Computed values

TiN/o-ZrO2/TiN stack in short circuit ((001)-oriented Pca2_1 film, Ti-terminated (111) electrodes), 8 cation planes thick, rock-salt TiN strained to fit the film, abrupt single-domain model, polarization counted from cubic fluorite, with 1/2 O added and 1/2 H added for each outermost cation at its top interface, polarized away from the top interface by r²SCAN+rVV10 (remark: not checked against measurements; a band edge is near the Fermi level in r2SCAN+rVV10, so carriers may spill into the film; electrons in the film probably pin an interface's barrier; a band edge is near the Fermi level in r2SCAN+rVV10, so carriers may spill into the film in the reference capacitor; electrons in the film probably pin an interface's barrier in the reference capacitor) -> top-contact Schottky barrier for electrons minus that of the stoichiometric contact -0.03 eV
short-circuited Mo(110)/wurtzite Al0.67Sc0.33N(0001)/Mo(110) capacitor, 8 cation planes thick, ordered alloy with zigzag chains of the rarer cation, bcc Mo strained to fit the film, abrupt single-domain model, with 1/3 N removed for each outermost cation at its top interface, polarized toward the top interface by PBEsol on r²SCAN+rVV10 geometries (remark: not checked against measurements) -> top-contact Schottky barrier for electrons minus that of the stoichiometric contact -0.37 eV
a shorted capacitor of polar (Pca21) Hf0.5Zr0.5O2 (001) between Ti-ended TiN(111) electrodes, 8 cation planes thick, ordered alloy, rock-salt TiN strained to fit the film, abrupt single-domain model, polarization counted from cubic fluorite, with 1/6 O removed for each outermost cation at its top interface, polarized toward the top interface by RPBE on r²SCAN+rVV10 geometries (remark: not checked against measurements; a band edge is near the Fermi level in r2SCAN+rVV10, so carriers may spill into the film; electrons in the film probably pin an interface's barrier; the reference film became distorted at an interface) -> top-contact Schottky barrier for electrons minus that of the stoichiometric contact -0.05 eV
(0001)-oriented wurtzite Al0.67Sc0.33N between short-circuited titanium-terminated TiN(111) electrodes, 8 cation planes thick, ordered alloy with zigzag chains of the rarer cation, rock-salt TiN strained to fit the film, abrupt single-domain model, with 1/3 H added for each outermost cation at its top interface, polarized toward the top interface by r²SCAN+rVV10 (remark: not checked against measurements; the electrode is strained by up to 5.6%) -> top-contact Schottky barrier for electrons minus that of the stoichiometric contact -0.32 eV
shorted FeCAP made of (111)-oriented Pca21 ZrO2 and Ru(0001) electrodes, 6 cation planes thick, hcp Ru strained to fit the film, abrupt single-domain model, polarization counted from cubic fluorite, with 1/2 O removed for each outermost cation at its top interface, polarized away from the top interface by RPBE on r²SCAN+rVV10 geometries (remark: not checked against measurements) -> top-contact Schottky barrier for electrons minus that of the stoichiometric contact -0.19 eV
shorted FeCAP made of (001)-oriented Pca21 Hf0.5Zr0.5O2 and Mo(110) electrodes, abrupt single-domain model, ordered alloy of 8 cation layers, bcc Mo coherently strained to the film, cubic fluorite as the polarization reference, full Y substitution of the terminal cations and 1/2 O vacancies per terminal cation at the top interface, polarized upward by LDA on r²SCAN+rVV10 geometries (remark: not checked against measurements) -> top-contact Schottky barrier for electrons minus that of the stoichiometric contact -0.56 eV
TaN/o-Hf0.5Zr0.5O2/TaN stack in short circuit ((001)-oriented Pca2_1 film, Ta-terminated (111) electrodes), thickness 8 cation planes, ordered alloy, rock-salt TaN strained to the film's in-plane lattice, abrupt single-domain, P relative to the cubic fluorite reference, top interface reduced by 1/2 O per outermost cation, P oriented toward the top interface by PBEsol on r²SCAN+rVV10 geometries (remark: not checked against measurements; an electrode reconstructed; an electrode reconstructed in the reference capacitor) -> top-contact Schottky barrier for electrons minus that of the stoichiometric contact -1.12 eV
shorted FeCAP made of (001)-oriented Pca21 Hf0.5Zr0.5O2 and W(110) electrodes, film 8 cation planes thick, ordered alloy, bcc W coherently strained to the film, abrupt single-domain model, polarization relative to cubic fluorite, V for every outermost cation and 1/2 O added per outermost cation at the top interface, polarized away from the top interface by PBEsol on r²SCAN+rVV10 geometries (remark: not checked against measurements; sensitive to spin) -> top-contact Schottky barrier for electrons minus that of the stoichiometric contact 0.44 eV